First-principles data

α-alumina, Al-site C next to Al-site Hf (C$_{\mathrm{Al}}$–Hf$_{\mathrm{Al}}$), most stable geometry for each charge state
functional: r²SCAN
remark: not checked against measurements
lowest principal value of the elastic dipole (positive if it expands the crystal) (charge +2, Fermi level at the valence band top): 13.0 eV
middle principal value of the elastic dipole (positive if it expands the crystal) (charge +2, Fermi level at the valence band top): 13.0 eV
highest principal value of the elastic dipole (positive if it expands the crystal) (charge +2, Fermi level at the valence band top): 35.4 eV

4H-silicon carbide [P6$_3$mc], Si-site B next to Si-site Be (B$_{\mathrm{Si}}$–Be$_{\mathrm{Si}}$), most stable geometry for each charge state
functional: DD-r2SCAN
remark: not checked against measurements
lowest principal value of the elastic dipole (positive if it expands the crystal) (charge -1, Fermi level at the valence band top): -13.3 eV
middle principal value of the elastic dipole (positive if it expands the crystal) (charge -1, Fermi level at the valence band top): -7.9 eV
highest principal value of the elastic dipole (positive if it expands the crystal) (charge -1, Fermi level at the valence band top): -2.9 eV